[MACE-MPA-0 (machine-learned potential)] Sr2Zn3InAl4 (C222), Ni substituting for Zn (4-fold site), 1 in 9: energy of substitution = -0.11 eV
[PBEsol+DMFT] CoTiBa4O8 (Cmmm): largest long-lived d-shell local moment in the paramagnetic state = 1.056 Bohr magnetons, max. instantaneous d moment = 1.583 Bohr magnetons
[PBEsol+U+SOC] CrLiSe2 (R-3m): me* = 0.78 m0
[r2SCAN+rVV10] TlWOBr4 (P-1), P_O center, 1 in every 4 substituted: lattice constant a = 4.017 Å, b-axis lattice constant = 6.788 Å, lattice constant c = 7.562 Å, average of the 2 shortest interatomic distances from the doping site = 2.218 Å, relative change in mean atomic volume = 3.466 %
[SevenNet-0 (machine-learned potential)] CdGePAs (Cc), (0 1 0) slab, 8.2 Å thick film: surface energy per unit area = 0.45 J/m²
[DFT (LDA)] TiHfTe3Se (P1): density of states within about 0.4 eV of the Fermi energy = 0.422 states/eV per atom
[PBEsol+SOC] Cr2Ta2C3 (C2/m): computed band gap Eg = 0.00 eV
[DFT-PBEsol] Al6Ni2AuPt3Zr4Hf2 (Cm): formation energy per atom = -0.86 eV/atom